Calculated properties

formula  symmetry  functional  K_0 [GPa]
Ge₅C₃  P-43m  SCAN  137
Na₂CdSi  F-43m  DFT (LDA)  43
Mg₂HgSeTe₂  P3m1  WC  41
HfVNi₂  P4/mmm  SevenNet-l3i5 (machine-learned potential)  183